monoclinic K₄CaSnSe₂Te₂ (Pm) | DFT (PBEsol) | directionally averaged hole effective mass (harmonic mean): 1.261 m₀